Calculated properties

amorphous In-Ga oxide (In:Ga = 1:5), Ga atom (bonded to 4 O; 3.66 Å from the defect) at an O vacancy holding one H (charge -1; as H on metal; the missing O was bonded to 3 Ga; nearest metals Ga at 1.8 Å, Ga at 1.9 Å, Ga at 2.2 Å, Ga at 3.3 Å and Ga at 3.9 Å)
functional: DFT (r2SCAN)
remark: not checked against measurements; a learned potential made the glass; metals trap two of the electrons, and in HSE06 such forms are almost never as stable as charge +1; without the cell's charged background, about 0.2 eV higher per unit of positive charge; with the core hole its sign may differ
initial-state Ga 1s core-level binding energy shift relative to the Ga average in the defect-free film: -0.37 eV
ΔE_B(Ga 1s, initial state) with respect to the same site in the defect-free cell: -0.04 eV

Mn impurity at the bcc-Mo Σ19(116)[1-10] STGB, one solute per 0.61 nm² of boundary area
functional: DFT (r2SCAN)
remark: only its sign was checked against measurements
Rice-Wang change in work of separation per solute atom, solute at its most stable site on either fracture surface (negative if embrittling): -0.59 eV
change in work of separation per unit area (solute at its most stable site on either fracture surface): -0.15 J/m²

gas-phase dissociative ionization e⁻ + Ta(NEt)F3 → TaF3⁺ + NEt + 2 e⁻
functional: B2GP-PLYP-D3(BJ)//ωB97X-D3(BJ)
remark: not checked against measurements
thermodynamic energy threshold E_thr at 0 K: 14.22 eV

alpha-cobalt, phosphorus on a lattice site
functional: RPBE
remark: this method missed its lab check
formation energy relative to the unstrained crystal at -1.5% hydrostatic volume strain: -21 meV
formation energy relative to the unstrained crystal at +1.5% hydrostatic volume strain: 17 meV
formation energy shift under -2% in-plane biaxial strain on (001): -53 meV
formation energy shift under +2% in-plane biaxial strain on (001): -7 meV
formation energy relative to the unstrained crystal at -1% strain under [100] uniaxial stress: -7 meV
formation energy relative to the unstrained crystal at +1% strain under [100] uniaxial stress: -1 meV

CH3NH(ads) → CH2NH(ads) + H(ads) on Si-terminated Mo3Si(110)
functional: rev-vdW-DF2
remark: this method missed its lab check
barrier height from the adsorbed reactant to the transition state: 1.06 eV

MoOCl4 adsorbed on Si-terminated tetragonal MoSi2(112) precovered with 12.1 O per nm², 1.24 nm² cell
functional: rev-vdW-DF2
remark: the surface itself rearranges; an adsorbed state may be short-lived; it may split as it lands; the layer has a lower arrangement that the search missed; may include a further rebuilding of the surface
sum of net atomic Bader charges over the adsorbate: -1.11 e
work function change upon adsorption, ΔΦ: 0.12 eV
harmonic ν_max of the adsorbate: 775 cm^-1

bare Ir(111), reacted CH2 (split into CH (on Ir) and H (on Ir)), coverage 0.98 per nm²
functional: r2SCAN on r2SCAN+rVV10 geometries
remark: other products may be lower
electron work function (EWF) with adsorbate: 5.28 eV

m-hafnium oxide, substitutional rhodium on the hafnium site, spin-polarized, total moment 2 μB at charge state +1 and 1 μB at charge state 0
functional: hybrid DFT (HSE06)
remark: the spin is unsure; the host also self-traps holes; such barriers missed their lab check, and real ones can be far lower
classical thermal barrier for hole capture from the 1D configuration-coordinate model, starting charge state 0: 0.01 eV
Marcus barrier for hole capture in charge state 0: 0.00 eV

the gas-phase dissociative electron attachment e⁻ + InMe(NH3) → In(NH3)⁻ (as loosely held pieces) + CH3
functional: CCSD(T)//ωB97X-D3(BJ)
remark: not checked against measurements
thermodynamic energy threshold E_thr at 0 K: 2.08 eV

amorphous In-Ga-Zn oxide (In:Ga:Zn = 3:1:2), O atom (bonded to 1 Ga and 2 Zn; 3.28 Å from the defect) at an O vacancy (charge +2; the missing O was bonded to 1 In and 2 Zn; nearest metals Zn at 2.2 Å, In at 2.6 Å, Zn at 2.9 Å, Zn at 3.2 Å and In at 3.2 Å)
functional: LAK on r2SCAN geometries
remark: such values missed their lab check; a learned potential made the glass
¹⁷O NMR quadrupolar coupling parameter C_Q: -4.68 MHz

Heusler LuNi2Sn in Fm-3m, at the r2SCAN equilibrium geometry
functional: HSE06 + Boltzmann transport with a constant mean free path
remark: the same calculation in r2SCAN missed its lab check
initial slope dρ_H/dB of the ordinary Hall resistivity at 295 K (negative if electron-like): 3.52 ×10⁻¹⁰ m³/C

amorphous In-Ga-Zn oxide (In:Ga:Zn = 4:1:1), O atom (bonded to 2 In, 1 Ga and 1 Zn; 2.74 Å from the defect) at an O vacancy holding two H (charge +2; as one H on metal and a hydroxyl; the missing O was bonded to 3 In and 1 Ga; nearest metals In at 2.2 Å, In at 2.2 Å, In at 2.3 Å, Ga at 2.4 Å and In at 3.1 Å)
functional: LAK on r2SCAN geometries
remark: such values missed their lab check; a learned potential made the glass
¹⁷O NMR quadrupolar coupling parameter C_Q: -2.72 MHz

In-Ga-O in the amorphous phase (In:Ga at. ratio 1:1), O atom (neighbours Ga at 1.84 Å (which has 4 O), In at 2.08 Å (6 O), In at 2.10 Å (5 O); 2.47 Å from the defect) at an O vacancy (charge 0; the missing O was bonded to 3 In and 1 Ga; nearest metals Ga at 1.7 Å, In at 2.0 Å, In at 2.5 Å, In at 2.7 Å and In at 3.2 Å)
functional: r2SCAN with half a core hole
remark: such values missed their lab check; a learned potential made the glass; it may ionize in a larger cell
shift in the O K-edge absorption threshold with respect to the same atom without the defect: -0.44 eV
E_centroid(with defect) − E_centroid(without defect) for the same atom's O K-edge absorption: -0.27 eV

cubic W (tungsten) in Im-3m, migration of a substitutional Rh impurity atom into a neighboring V_W, 2.74 Å hop along (0.5, 0.5, 0.5) in fractional coordinates
functional: r2SCAN + a wind-force scattering model
remark: this method missed its lab check; its sign is often wrong in transition metals
wind effective charge–resistivity product K for current along the hop direction (negative if the atom is pushed with the electrons): -430 micro-ohm cm

pair of hydrogen atoms in a single oxygen vacancy in a-InGaZnO4 at a low density of 5.24 g/cm³, E_F = E_CBM, μ referenced to ½O2 and ½H2
functional: DD-PBE0
remark: a learned potential made the glass; not checked against measurements
σ(E_f) over sites, q = +2: 0.29 eV
σ(E_f) over sites, q = 0: 0.32 eV

Pca21-Hf0.75Zr0.25O2 90° domain wall (head-to-tail, (101) plane), a twin that exchanges a and c, by the operation (c,-b,a), cations ordered with one Zr in each 12-atom cell
functional: HSE06 on r2SCAN+rVV10 geometries
remark: not checked against measurements
E_DW: 593.2 mJ/m²
barrier for the whole wall to move one step, with oxygen staying in its cation tetrahedron: 58.7 mJ/m²

monoclinic ZrO2 in P21/c, Te on O's site, on the O site with 3 Zr neighbours at a mean 2.09 Å, net spin 1 μB at charge +3 and 0 μB at charge +2, in a metastable form at charge +3
functional: DD-r2SCAN
remark: it has rearranged away from the named sites; one charge is never the lowest (negative U); the host also self-traps holes; such values missed their lab check
0 K emission peak width (FWHM) for capture of a VBM hole by the +2 charge state: 0.49 eV

solution-phase reaction NH3 + SiF(NH2)2(NHSiH3) → SiH3(NH2) + SiF(NH2)3 (solvent: water), un-ionized molecules at 1 M in pure water, without explicit solvation
functional: DLPNO-CCSD(T)/CBS//B3LYP-D4 plus ωB97M-V/SMD solvation
remark: checked against only a few measurements
Gibbs free energy of reaction at 25 °C: 9.7 kJ mol⁻¹

a-Ga2O3, Ga atom (neighbours O at 1.91, 1.91, 1.93 and 2.00 Å; nearest metal Ga at 2.92 Å; 1.89 Å from the defect) with the most spin in its sphere at an O vacancy (charge +1; the missing O was bonded to 3 Ga; nearest metals Ga at 1.7 Å, Ga at 1.9 Å, Ga at 2.4 Å, Ga at 3.3 Å and Ga at 3.6 Å)
functional: HSE06 on r2SCAN geometries
remark: a learned potential made the glass; this form is never the stable one in HSE06
s-orbital spin population in the atom's PAW sphere: 0.058 electrons
n_p↑ − n_p↓ within the atomic PAW sphere: 0.054 electrons
d spin density integrated over the atom's PAW sphere: 0.011 electrons

electron-impact fragmentation of SiClBrI gas into the cation SiClI⁺ and the atomic anion Br⁻
functional: B2GP-PLYP-D3(BJ)//ωB97X-D3(BJ)
remark: not checked against measurements
thermodynamic energy threshold E_thr at 0 K: 8.00 eV

breakdown of CCHCHCC already adsorbed on Al/Rh-terminated RhAl(110) into CHCHCC* and adsorbed C
functional: rev-vdW-DF2
remark: not checked against measurements
reaction energy for separately adsorbed reactants and products: 1.30 eV

In-Ga-Zn oxide (amorphous, 2:1:2 metal atomic ratio), metal atom (of those within 4 Å) whose 1s level changes most at an O vacancy (charge +2)
functional: LAK ΔSCF on r2SCAN geometries
remark: not checked against measurements; a learned potential made the glass; some sites include a lasting rearrangement of the glass
1σ scatter in ΔE_B(In 3d) over 9 sites where the atom is In: 0.23 eV
1σ scatter in ΔE_B(Zn 2p) over 5 sites where the atom is Zn: 0.60 eV

an intermediate of the gas-phase protolysis Si(CH3)3(N(CH3)2) + HI → SiI(CH3)3 + HN(CH3)2, singlet, whose only reacting bonds are the old Si-N and the new H-N
functional: PBE0-D3(BJ)//ωB97X-D3(BJ)
remark: not checked against measurements
relative enthalpy at 298 K (vs. separated reactants): -79.8 kJ mol⁻¹

amorphous In-Zn oxide (In:Zn = 1:3), O atom (bonded to 1 In and 3 Zn; 3.33 Å from the defect) at interstitial H (charge -1; as a hydroxyl; nearest metals Zn at 2.2 Å, Zn at 2.4 Å, Zn at 2.4 Å, Zn at 2.4 Å and Zn at 2.4 Å)
functional: DFT (r2SCAN)
remark: not checked against measurements; a learned potential made the glass; it may ionize in a larger cell; metals trap two of the electrons, and in HSE06 such forms are almost never as stable as charge +1; without the cell's charged background, about 0.2 eV higher per unit of positive charge; with the core hole its sign may differ
initial-state O 1s core-level binding energy shift relative to the O average in the defect-free film: -0.27 eV
ΔE_B(O 1s, initial state) with respect to the same site in the defect-free cell: -0.53 eV

gas-phase dissociative ionization e⁻ + BH2(NHMe) → BH2 + NHMe⁺ (rearranged) + 2 e⁻
functional: r2SCAN-D4//ωB97X-D3(BJ)
remark: not checked against measurements
thermodynamic energy threshold E_thr at 0 K: 11.75 eV

Si (silicon), platinum interstitial defect, neutral charge state
functional: DFT (PBEsol)
remark: from a small supercell, whose images affect the defect strongly; rough, as an atom is too loosely held to be harmonic; rough, as it relaxed to another structure than r2SCAN's; that move may be an artifact of one k-point; rough, as its distortion may be an artifact of one k-point
Pt–Si stretching force constant for the nearest Si atom: 6.9 eV/Å²
k_stretch(Pt–Si) for the 2nd–3rd closest Si atoms to Pt: 6.2 eV/Å²
k_stretch(Pt–Si) for the 4th–6th nearest Si: 5.3 eV/Å²
spring constant along the line from platinum to the 7th closest silicon atom: 0.1 eV/Å²

gas-phase dissociative ionization e⁻ + SiF3(SMe) → SiF3⁺ + SMe + 2 e⁻
functional: CCSD(T)//ωB97X-D3(BJ)
remark: not checked against measurements
thermodynamic energy threshold E_thr at 0 K: 13.10 eV

cubic Cu (copper) in Fm-3m, substitutional In-Pd pair (both on Cu sites), supercell of 108 sites, pair distance 4.41 Å, ideal sites 4.37 Å apart, 2 shared host neighbours
functional: PBEsol on rescaled r2SCAN geometries
remark: the same calculation in r2SCAN missed its lab check on indium's pairs in Cu and Ag
binding energy (positive for attraction): 0.011 eV

amorphous In-Ga-Zn oxide (In:Ga:Zn = 1:1:2), O atom (bonded to 3 In; 3.54 Å from the defect) at an O vacancy holding one H (charge -1; as H on metal; the missing O was bonded to 3 In and 1 Zn; nearest metals Zn at 1.9 Å, In at 2.2 Å, In at 2.6 Å, In at 3.1 Å and Zn at 3.7 Å)
functional: DFT (r2SCAN)
remark: such values missed their lab check; a learned potential made the glass; metals trap two of the electrons, and in HSE06 such forms are almost never as stable as charge +1; includes a lasting rearrangement of the glass
¹⁷O NMR quadrupolar coupling parameter C_Q: 3.69 MHz
quadrupolar asymmetry parameter η_Q: 0.52

TiN (100), bare, reaction RuO4 → RuO3* + O* at a full inhibitor layer of ethanethiol (bound by EtSH → C2H5S* + ½ H2; 5.0 per nm²), 10 Pa gas pressure, 1.78 nm² cell
functional: transition-state theory on optB88-vdW//r2SCAN+rVV10
remark: not checked against measurements; from a constrained structure, not a true saddle; other bonds change too; the adsorbed precursor is ionized, so this holds only at about one per cell; the inhibitors move aside, over an unknown barrier; with estimated vibrations
log10(r_net / s⁻¹) per site at 150 °C, competing reactions neglected: 4.3
log10(r_net / s⁻¹) per site at 250 °C, competing reactions neglected: 4.3
log10(r_net / s⁻¹) per site at 350 °C, competing reactions neglected: 4.2

gas-phase reaction Si(iPr)F3 → SiF3 + iPr
functional: a collision-limit estimate on CCSD(T)//PBE0-D3(BJ)
remark: not checked against measurements
log10 of an upper bound on the high-pressure rate constant in s⁻¹ at 200 °C: -23.8
log10 of an upper bound on the high-pressure rate constant in s⁻¹ at 300 °C: -16.2
log10 of an upper bound on the high-pressure rate constant in s⁻¹ at 400 °C: -10.9

T1-pentamolybdenum trisilicide, at the r2SCAN equilibrium geometry
functional: PBEsol + Boltzmann transport with a constant mean free path
remark: not checked against measurements
transverse ordinary magnetoresistance Δρ/ρ_0 (three-axis mean, B × mean free path = 100 T·nm): 2.4 %
transverse ordinary magnetoresistance Δρ/ρ_0 (three-axis mean, B × mean free path = 1000 T·nm): 59 %
longitudinal orbital MR (three-axis average, field × mean free path = 100 T nm): 1.1 %
longitudinal orbital MR (three-axis average, field × mean free path = 1000 T nm): 17 %